HSE06, with r²SCAN's spin-orbit correction and a shift set by hand gives InP (wavelength: 670, thickness: 2000, diameter: 20, bias: 3, gap: HSE06, bands: semilocal, shift: 0.35) (remark: with an input set by hand) a calculated absorber energy bandgap (Eg) in the photodiode of 1.68 eV.